Calculated properties

Calculations on the (112̄0) facet of MoNbB₄ in P6/mmm (d_slab = 9.2 Å) with DFT (PBE) yield an electron work function of 5.24 eV. Calculations on Pb₆Te₂SSe₃ in Cm with DFT (PBE) yield a V/N of 32.7 Å³ per atom. Calculations on HfSn2SiO8 in P-1 with DFT (PBEsol) yield a CBM effective mass of 0.29 m_e. Calculations on a sheet of ZrNCl in R-3m (1 layer) with DFT-LDA yield an electron affinity of 5.04 eV. With DFT (PBEsol), we obtain for the (010) facet of Fe₂Sr₃O₅ in Immm (d_slab = 3.8 Å) a net spin moment of 0.80 μ_B/atom. With DFT (PBE), we obtain for a nanosheet of PtSn₂SSe₅ in Cm (2L) (remark: doubtful) a CBM effective mass of 0.68 m_e. Calculations on La substituting for Ca in CaIn2O4 in I41/amd (1 in 4) with DFT (PBEsol) yield a cell parameter a of 6.616 Å, a lattice parameter c of 9.359 Å, an average nearest-neighbor distance at the 4-coordinate dopant site of 2.272 Å and a ΔV_atom/V_atom of 2.580 %. With PBE+D3(BJ), we obtain for Sb4Se3Te3 in Cm a cell parameter a of 19.48 Å, a unit-cell parameter b of 4.149 Å, a lattice parameter c of 7.187 Å, a ρ_calc of 6.375 g/cc, a mean nearest-neighbour distance of 2.890 Å and a lattice parameter β (conventional cell) of 97.09 deg. Calculations on Sn₂Cu₂AgPd₃ in Pm with TPSS yield a V/N of 15.8 Å³ per atom. With DFT (r2SCAN), we obtain for a neutral N vacancy (site 1 of 4) in CrMoN2 in P3m1 (32-atom cell, from the pure elements) (remark: doubtful: it includes the strain energy of another functional's geometry) a formation energy E_f of 1.21 eV. With rSCAN, we obtain for the (101̄1) facet of trigonal Te (d_slab = 18.9 Å) (remark: doubtful: the cells may differ in a second way, such as a distortion that only some of them made, so their differences needn't come from the stated change) an electron work function of 4.92 eV. As measured, Te (P3121) has a work function of 4.7 eV (contact potential). Calculations on the (112̄0) facet of FeNi in P6̄m2 (d_slab = 6.2 Å) with DFT (r2SCAN) yield a theoretical VBM–CBM gap of 0.00 eV.